First-principles data

- GaAlAsSb in Pmm2, (010) surface, 10.5 Å film: PET-OMAD-S (machine-learned potential) surface energy γ 0.60 J/m2
- intermetallic Hf₅Pd₃(110) surface in P4/mmm, #123, film thickness 6.9 Å: MACE-MPA-0 (machine-learned potential) surface energy γ 1.60 J/m2
- lanthanum gallium germanide La₃Ga₂Ge₄ in C2/m, #12, (110) surface, film thickness 12.0 Å: DFT (PBEsol) surface energy γ 0.86 J/m2
- Sc₆SeS₅(010) surface in C2/m, #12, film thickness 11.0 Å: hybrid DFT (HSE06) (remark: doubtful: it includes the strain energy of another functional's geometry) surface energy γ 1.01 J/m2
- NiCu5 in Amm2, (010) surface, 3.8 Å film: vdW-DF2 (remark: doubtful: it includes the strain energy of another functional's geometry) surface energy γ 1.07 J/m2
- cobalt aluminum germanide CoAl₆Ge₂ in P-62m, #189, (10-10) surface, film thickness 23.0 Å: SOGGA (remark: doubtful: it includes the strain energy of another functional's geometry) surface energy γ 1.02 J/m2
- GdFeO3-type bismuth manganite(001) surface, film thickness 10.8 Å: DFT (PBEsol) surface energy γ 0.79 J/m2
- intermetallic ScV₂(110) surface in I4/mmm, #139, film thickness 9.0 Å: hybrid DFT (HSE06) (remark: doubtful: it includes the strain energy of another functional's geometry) surface energy γ 2.13 J/m2
- intermetallic OsAl₂(001) surface in I4/mmm, #139, film thickness 8.3 Å: WC (remark: doubtful: it includes the strain energy of another functional's geometry) surface energy γ 2.12 J/m2
- rubidium yttrium scandium sulfide Rb₂YScS₄ in P-3m1, #164, (11-20) surface, film thickness 9.8 Å: BEEF-vdW (remark: doubtful: it includes the strain energy of another functional's geometry) surface energy γ 0.56 J/m2
- intermetallic Cu₂Al(001) surface in I4₁/amd, #141, film thickness 11.1 Å: EAM (force field) surface energy γ 1.37 J/m2
- Eu₂H₃Br(11-20) surface in P-3m1, #164, film thickness 7.9 Å: SevenNet-l3i5+D3(BJ) (machine-learned potential) surface energy γ 0.63 J/m2
- Sr4PbS5 in I4/m, (110) surface, 13.3 Å film: DFT (PBEsol) surface energy γ 0.69 J/m2
- intermetallic HfZrSn(10-10) surface in P-62m, #189, film thickness 6.7 Å: DFT (r2SCAN) surface energy γ 1.94 J/m2
- calcium nitride hydride (Ca₂NH) in R-3m, #166, (11-20) surface, film thickness 3.5 Å: hybrid DFT (HSE06) surface energy γ 0.97 J/m2
- CaZnPH(11-20) surface in P6₃mc, #186, film thickness 9.9 Å: PET-OMAD-S (machine-learned potential) surface energy γ 0.81 J/m2
- Ba2CaReO6 in I4/m, (100) surface, 5.9 Å film: r2SCAN+SOC (remark: doubtful: it includes the strain energy of another functional's geometry) surface energy γ 1.04 J/m2
- intermetallic SrMg₆La₅(100) surface in Immm, #71, film thickness 8.3 Å: hybrid DFT (HSE06) (remark: doubtful: it includes the strain energy of another functional's geometry) surface energy γ 0.75 J/m2
- intermetallic TiTa₂(110) surface in I4/mmm, #139, film thickness 9.3 Å: EAM (force field) surface energy γ 1.79 J/m2
- lanthanum copper phosphide LaCu₂P₂ in P-3m1, #164, (10-11) surface, film thickness 12.1 Å: r2SCAN+rVV10 surface energy γ 0.80 J/m2
- K2CaSn2S4 in C2/m, (100) surface, 13.0 Å film: hybrid DFT (HSE06) surface energy γ 0.25 J/m2
- LaAsS in Pnma, (010) surface, 3.9 Å film: DFT (PBEsol) surface energy γ 0.75 J/m2
- BaCd2 in Imma, (110) surface, 11.0 Å film: r2SCAN+rVV10+SOC surface energy γ 0.76 J/m2
- intermetallic NiAl₄(110) surface in I4/mmm, #139, film thickness 5.9 Å: EAM (force field) surface energy γ 1.24 J/m2